DFT results

crystal, space group, system, measured, theory, result
Cd4SiSe6, "Cc, monoclinic", "Se-site Te (site 2 of 6), site fraction 1/24", "undoped Cd4SiSe6 (monoclinic, Cc): band gap = 1.95 eV", HSE06, calculated maximum gap around the Fermi energy 1.631 eV; calculated highest occupied to lowest unoccupied eigenvalue gap 1.631 eV
RhFeNi2O6, R3, "neutral Fe-on-Rh antisite, 40-atom cell", -, HSE06, calculated maximum gap around the Fermi energy 1.004 eV; calculated highest occupied to lowest unoccupied eigenvalue gap 0.369 eV; total magnetic moment per cell 33 Bohr magnetons; largest local spin magnetic moment μ_spin 4.135 Bohr magnetons
KNbO3, "Pm, monoclinic", "Nb-site As, site fraction 1/6", -, GW (G₀W₀@r2SCAN), calculated maximum gap around the Fermi energy 3.298 eV; calculated highest occupied to lowest unoccupied eigenvalue gap 3.298 eV
BaBS3, "P1, triclinic", "Ba-site Sr (10-fold site), site fraction 1/6", -, HSE06, calculated maximum gap around the Fermi energy 2.738 eV; calculated highest occupied to lowest unoccupied eigenvalue gap 2.738 eV